C_Si defect near the SiO2/4H-SiC interface, polar-face model 3, 3.2 Å into the 4H-SiC from interface 1, the Si face, (0001), of 4H-SiC against SiO2, at a site bonded to 4 C
functional: hybrid DFT (HSE06)
remark: one site in one model; this method missed its lab check; includes rebonding
fixed-geometry +1 → 0 level above the valence-band edge of 4H-SiC: 1.14 eV
lattice relaxation energy following the vertical +1 → 0 transition: 1.14 eV
configuration coordinate displacement ΔQ for the +1/0 transition: 6.7 amu^½ Å